Computed values

Q: What does rev-vdW-DF2 give for CH2CHCH2/NiAl(110), Al/Ni-terminated surface (0.94 nm² cell) (remark: not checked against measurements)?
A: The E_f per adsorbate at 1.1 nm⁻² (average, referenced to CH4(g) and H2(g)) is 2.89 eV, the E_f per adsorbate at 2.1 nm⁻² (average, referenced to CH4(g) and H2(g)) is 2.97 eV, the E_f per adsorbate at 3.2 nm⁻² (average, referenced to CH4(g) and H2(g)) is 3.01 eV, the E_f per adsorbate at 4.3 nm⁻² (average, referenced to CH4(g) and H2(g)) is 3.03 eV, the E_f per adsorbate at 5.3 nm⁻² (average, referenced to CH4(g) and H2(g)) is 3.31 eV and the E_f per adsorbate at 8.5 nm⁻² (average, referenced to CH4(g) and H2(g)) is 3.82 eV.

Task: estimate the optB88-vdW//rev-vdW-DF2 result for a layer of Cl atoms adsorbed on Sc/Si-terminated ScSi(010) (lattice constants c < a < b) (1.16 nm² cell) (remark: not checked against measurements; the surface itself rearranges; the program warned about an electronic state).
Answer: integral formation energy per adsorbate at 8.6 nm⁻², referred to gaseous Cl2 -2.88 eV and integral formation energy per adsorbate at 10.3 nm⁻², referred to gaseous Cl2 -2.65 eV

Task: estimate the r²SCAN+rVV10//rev-vdW-DF2 result for OH/CoSi(100), Co/Si-terminated surface (1.17 nm² cell) (remark: not checked against measurements; the energy of spin polarization is rev-vdW-DF2's; the slab's lower magnetic state isn't used).
Answer: E_f per adsorbate at 0.9 nm⁻² (average, referenced to H2O(g) and H2(g)) -0.98 eV, E_f per adsorbate at 3.4 nm⁻² (average, referenced to H2O(g) and H2(g)) -0.96 eV and E_f per adsorbate at 5.1 nm⁻² (average, referenced to H2O(g) and H2(g)) -0.93 eV

Q: What does r²SCAN+rVV10//rev-vdW-DF2 give for CHC/CoAl(110), Al/Co-terminated surface (0.91 nm² cell) (remark: not checked against measurements; at best metastable in rev-vdW-DF2; the slab's lower magnetic state isn't used)?
A: The E_f per adsorbate at 9.9 nm⁻² (average, referenced to CH4(g) and H2(g)) is 3.74 eV.

Q: What does optB88-vdW//rev-vdW-DF2 give for an adlayer of OH on Si-terminated MnP-type RhSi(011) (axes b < a < c) (1.58 nm² cell) (remark: not checked against measurements; the surface itself rearranges; at best metastable in rev-vdW-DF2; lies above a mixture of thinner and denser layers in rev-vdW-DF2)?
A: The E_f per adsorbate at 13.3 nm⁻² (average, referenced to H2O(g) and H2(g)) is -0.72 eV.

Q: What does RPBE//rev-vdW-DF2 give for N adlayer on the Si-terminated NbSi2(10-12) surface (1.53 nm² cell) (remark: not checked against measurements; the surface itself rearranges)?
A: The integral formation energy per adsorbate at 2.0 nm⁻², referred to gaseous N2 is -0.73 eV, the integral formation energy per adsorbate at 3.9 nm⁻², referred to gaseous N2 is -0.63 eV, the integral formation energy per adsorbate at 5.9 nm⁻², referred to gaseous N2 is -0.53 eV and the integral formation energy per adsorbate at 11.7 nm⁻², referred to gaseous N2 is -0.33 eV.

Q: What does optB88-vdW//rev-vdW-DF2 give for an adlayer of MoCp on Mo/Si-terminated tetragonal MoSi2(110) (1.25 nm² cell) (remark: not checked against measurements; lies above a mixture of thinner and denser layers in rev-vdW-DF2)?
A: The adlayer formation energy per adsorbate at 1.6/nm², with bulk Mo, gaseous CH4 and gaseous H2 as reference states is 4.74 eV.

Q: What does RPBE//rev-vdW-DF2 give for an overlayer of CH3O on Si-terminated C54-phase TiSi2(111) (1.36 nm² cell) (remark: not checked against measurements)?
A: The E_f/adsorbate (mean) at 0.7 per nm², gas references CH4, H2O and H2 is 0.86 eV.

Task: estimate the RPBE//rev-vdW-DF2 result for an adlayer of Me-amd on Si-terminated NiSi2(111) (1.15 nm² cell, Me-amd: N,N'-dimethylacetamidinate) (remark: not checked against measurements).
Answer: E_f/adsorbate (mean) at 0.9 per nm², gas references CH4, NH3 and H2 4.90 eV, E_f/adsorbate (mean) at 1.7 per nm², gas references CH4, NH3 and H2 5.12 eV, E_f/adsorbate (mean) at 2.6 per nm², gas references CH4, NH3 and H2 5.43 eV, E_f/adsorbate (mean) at 3.5 per nm², gas references CH4, NH3 and H2 5.89 eV and E_f/adsorbate (mean) at 4.3 per nm², gas references CH4, NH3 and H2 6.53 eV

Q: What does rev-vdW-DF2 give for a layer of adsorbed CH3C on the Al-terminated γ-TiAl(110) slab (1.37 nm² cell) (remark: not checked against measurements; the surface itself rearranges)?
A: The E_f per adsorbate at 8.8 nm⁻² (average, referenced to CH4(g) and H2(g)) is 2.05 eV and the E_f per adsorbate at 9.5 nm⁻² (average, referenced to CH4(g) and H2(g)) is 2.13 eV.

Q: What does RPBE//rev-vdW-DF2 give for an adlayer of acac on Si-terminated CoSi2(111) (1.12 nm² cell, acac: acetylacetonate) (remark: not checked against measurements)?
A: The E_f/adsorbate (mean) at 0.9 per nm², gas references CH4, H2O and H2 is 6.24 eV, the E_f/adsorbate (mean) at 1.8 per nm², gas references CH4, H2O and H2 is 6.32 eV and the E_f/adsorbate (mean) at 2.7 per nm², gas references CH4, H2O and H2 is 6.60 eV.

Q: What does rev-vdW-DF2 give for CH3C* on Pt(111) (1.29 nm² cell)?
A: The E_f per adsorbate at 9.3 nm⁻² (average, referenced to CH4(g) and H2(g)) is 1.74 eV, the E_f per adsorbate at 10.1 nm⁻² (average, referenced to CH4(g) and H2(g)) is 1.89 eV and the E_f per adsorbate at 10.9 nm⁻² (average, referenced to CH4(g) and H2(g)) is 2.04 eV.

Q: What does r²SCAN+rVV10//rev-vdW-DF2 give for H adlayer on the Si-terminated Mo5Si3(110) surface (1.01 nm² cell) (remark: not checked against measurements)?
A: The integral formation energy per adsorbate at 1.0 nm⁻², referred to gaseous H2 is -0.61 eV, the integral formation energy per adsorbate at 4.0 nm⁻², referred to gaseous H2 is -0.50 eV, the integral formation energy per adsorbate at 6.0 nm⁻², referred to gaseous H2 is -0.41 eV, the integral formation energy per adsorbate at 8.0 nm⁻², referred to gaseous H2 is -0.36 eV, the integral formation energy per adsorbate at 9.9 nm⁻², referred to gaseous H2 is -0.31 eV and the integral formation energy per adsorbate at 11.9 nm⁻², referred to gaseous H2 is -0.27 eV.

Q: What does optB88-vdW//rev-vdW-DF2 give for CN/IrAl(110), Al/Ir-terminated surface (1.02 nm² cell) (remark: not checked against measurements)?
A: The E_f/adsorbate (mean) at 1.0 per nm², gas references CH4, NH3 and H2 is 2.06 eV, the E_f/adsorbate (mean) at 2.0 per nm², gas references CH4, NH3 and H2 is 2.06 eV, the E_f/adsorbate (mean) at 2.9 per nm², gas references CH4, NH3 and H2 is 2.02 eV, the E_f/adsorbate (mean) at 3.9 per nm², gas references CH4, NH3 and H2 is 2.02 eV, the E_f/adsorbate (mean) at 5.9 per nm², gas references CH4, NH3 and H2 is 2.09 eV and the E_f/adsorbate (mean) at 6.8 per nm², gas references CH4, NH3 and H2 is 2.17 eV.

Task: estimate the r²SCAN+rVV10//rev-vdW-DF2 result for a layer of CH3C adsorbed on the nickel/silicon-terminated (010) face of NiSi (indexed with b < a < c) (1.16 nm² cell) (remark: not checked against measurements).
Answer: E_f per adsorbate at 0.9 nm⁻² (average, referenced to CH4(g) and H2(g)) 1.53 eV, E_f per adsorbate at 1.7 nm⁻² (average, referenced to CH4(g) and H2(g)) 1.53 eV and E_f per adsorbate at 3.5 nm⁻² (average, referenced to CH4(g) and H2(g)) 1.62 eV

Q: What does optB88-vdW//rev-vdW-DF2 give for atomic iodine overlayer on the ruthenium (0001) surface (1.02 nm² cell)?
A: The integral formation energy per adsorbate at 1.0 nm⁻², referred to gaseous I2 is -2.51 eV, the integral formation energy per adsorbate at 2.0 nm⁻², referred to gaseous I2 is -2.51 eV, the integral formation energy per adsorbate at 2.9 nm⁻², referred to gaseous I2 is -2.51 eV, the integral formation energy per adsorbate at 3.9 nm⁻², referred to gaseous I2 is -2.50 eV, the integral formation energy per adsorbate at 4.9 nm⁻², referred to gaseous I2 is -2.41 eV and the integral formation energy per adsorbate at 5.9 nm⁻², referred to gaseous I2 is -2.26 eV.

Q: What does optB88-vdW//rev-vdW-DF2 give for an adlayer of atomic Cl on Si-terminated IrSi(011) (axes b < a < c) (1.57 nm² cell) (remark: not checked against measurements; the surface itself rearranges; may be far too high, as forms that rebuild the surface were set aside)?
A: The integral formation energy per adsorbate at 12.7 nm⁻², referred to gaseous Cl2 is -1.26 eV and the integral formation energy per adsorbate at 13.3 nm⁻², referred to gaseous Cl2 is -1.16 eV.

Q: What does optB88-vdW//rev-vdW-DF2 give for an adsorbed layer of CHC on Al-terminated Al3Ta(110) (1.4 nm² cell) (remark: not checked against measurements; the surface itself rearranges; at best metastable in rev-vdW-DF2; may be far too high, as forms that rebuild the surface were set aside)?
A: The E_f per adsorbate at 8.6 nm⁻² (average, referenced to CH4(g) and H2(g)) is 3.32 eV.

Task: estimate the optB88-vdW//rev-vdW-DF2 result for an adlayer of atomic O on Si-terminated PtSi(011) (axes b < a < c) (1.58 nm² cell) (remark: not checked against measurements; the surface itself rearranges; may be far too high, as forms that rebuild the surface were set aside).
Answer: integral formation energy per adsorbate at 7.6 nm⁻², referred to gaseous O2 -3.08 eV and integral formation energy per adsorbate at 10.8 nm⁻², referred to gaseous O2 -2.96 eV

Q: What does rev-vdW-DF2 give for an adlayer of acac on Al-terminated RuAl(100) (1.07 nm² cell, acac: acetylacetonate) (remark: not checked against measurements)?
A: The E_f/adsorbate (mean) at 0.9 per nm², gas references CH4, H2O and H2 is 2.84 eV, the E_f/adsorbate (mean) at 2.8 per nm², gas references CH4, H2O and H2 is 2.73 eV and the E_f/adsorbate (mean) at 3.7 per nm², gas references CH4, H2O and H2 is 3.22 eV.

Q: What does r²SCAN+rVV10//rev-vdW-DF2 give for SiH* on Rh(211) (1.07 nm² cell) (remark: the slab's lower magnetic state isn't used)?
A: The E_f per adsorbate at 15.0 nm⁻² (average, referenced to SiH4(g) and H2(g)) is -1.56 eV.

Q: What does rev-vdW-DF2 give for a layer of adsorbed C5H5 on a Ni(111) slab (0.85 nm² cell) (remark: not checked against measurements)?
A: The E_f per adsorbate at 1.2 nm⁻² (average, referenced to CH4(g) and H2(g)) is 4.16 eV, the E_f per adsorbate at 2.4 nm⁻² (average, referenced to CH4(g) and H2(g)) is 4.37 eV and the E_f per adsorbate at 3.5 nm⁻² (average, referenced to CH4(g) and H2(g)) is 4.58 eV.

Task: estimate the rev-vdW-DF2 result for HCOO* on W(110) (1.14 nm² cell).
Answer: E_f/adsorbate (mean) at 0.9 per nm², gas references H2O, CH4 and H2 -0.20 eV, E_f/adsorbate (mean) at 7.0 per nm², gas references H2O, CH4 and H2 -0.27 eV, E_f/adsorbate (mean) at 7.9 per nm², gas references H2O, CH4 and H2 0.03 eV and E_f/adsorbate (mean) at 8.8 per nm², gas references H2O, CH4 and H2 0.29 eV

Q: What does optB88-vdW//rev-vdW-DF2 give for CH* on Mo(321) (1.11 nm² cell) (remark: the surface itself rearranges; at best metastable in rev-vdW-DF2)?
A: The E_f per adsorbate at 11.7 nm⁻² (average, referenced to CH4(g) and H2(g)) is 0.67 eV.